Calculated properties

Formula & Space group & Theory & Magnetic moment [μB per atom] \\
\hline
Au₃SbS₃ & R3c & r2SCAN meta-GGA & 0.0 \\
Zr2Te3I & Pm & rev-vdW-DF2 & 0.0 \\
murdochite-type Ni₆MnO₈ & - & r2SCAN+U & 0.2 \\
PtBe₂ & Fddd & r2SCAN meta-GGA & 0.0 \\